First-principles data

Crystal & Symmetry & System & Theory & Remark & Result \\
\hline
substitutionally Ta-doped Zn₂SnO₄ (P₄₁₂₂) (12.5% of Zn sites, 3.1×10²¹ cm⁻³) & - & periodic array of neutral dopants, site beside 6 O, at the undoped r2SCAN lattice, site symmetry 1, no spin-orbit coupling & HSE06 on r²SCAN geometries & not checked against measurements & theoretical centroid of the majority-spin Ta d-derived in-gap level, measured from the valence band maximum 3.65 eV; theoretical low-energy edge of the majority-spin tantalum d level in the forbidden gap, referenced to the valence band top 3.53 eV; theoretical top of the majority-spin Ta d level in the gap above the valence band edge 3.73 eV; occupancy of the majority-spin in-gap Ta d level 100 %; Ta site-projected fraction of the majority-channel Ta d-like gap level 73 % \\
elementary step CH₃CH₂I* → CH₂CH₂I* + H* on PF₃-covered Ru(0001) with 2.9 preadsorbed PF₃ per nm² & - & 1.02 nm² cell & optB88-vdW//rev-vdW-DF2 & the same calculation in rev-vdW-DF2 missed its lab check on clean surfaces' barriers; an adsorbed state may be short-lived & activation energy of the reverse reaction from the separately adsorbed products 0.95 eV \\
a Ga dangling bond (backed by two As and one O) near the interface of Al2O3 on Ga-terminated GaAs(001) & - & 0.8 Å into the GaAs from interface 1, the upper cation-terminated (001) face of GaAs against Al2O3, total charge 0, reaction: among the atoms of Ga-H + H′2, a step that breaks Al-H and H-H and forms Ga-H and H-H & r2SCAN & one path at one site in one model; the start was held apart, and is no minimum; not checked against measurements & ΔE = E_final − E_initial -1.02 eV \\
an extra Be atom in amorphous Hf41Si11N48 & - & relaxed from the largest voids, mean over sites & RPBE on r²SCAN geometries & the same calculation in r2SCAN missed its lab check; a learned potential made the glass; single hops understate the barrier to diffusion & min E_m (single hop) 0.76 eV; E_sol at the saddle point of the easiest hop, referenced to bulk Be 1.11 eV \\
the reaction Zr(CH3CH(CH2)CH3)F3* → Zr(CH3C(CH2)CH3)F3* + H* on Al-terminated D023-ZrAl3(110) & - & - & harmonic transition-state theory on rev-vdW-DF2 & this method missed its lab check on barriers; the barrier may be too low, as DFT didn't follow the whole path & log10 of the forward rate coefficient in s⁻¹ at 200 °C 10.3; log10 of the forward rate coefficient in s⁻¹ at 300 °C 10.9; log10 of the forward rate coefficient in s⁻¹ at 400 °C 11.3; log10 of the backward rate constant in site⁻¹ s⁻¹ at 300 °C and unit coverages 10.2 \\
alpha-quartz germanium oxide & P3₁21 & B_{Ge} defect, net spin 2 μB at charge +1 and 1 μB at charge 0, in a metastable form at charge +1 & HSE06 & the same atoms are lower as another defect & charge-state transition level (0/1+) referenced to the VBM 0.31 eV; charge-state transition level (0/1+) under the CBM 5.27 eV \\
surface reaction MoBr₄* + SiI₃* → MoBr₃* + SiBrI₃* on the mixed Mo/Si-terminated (110) surface of tetragonal MoSi₂ & - & - & RPBE//rev-vdW-DF2 & - & energy barrier measured from the isolated adsorbed reactants 1.27 eV \\
TiB₂ (titanium diboride) & P6/mmm & vanadium at an interstitial site & PBEsol on r²SCAN geometries & not checked against measurements; may not be converged with the cell's size & heat of solution of V from bulk vanadium 9.78 eV \\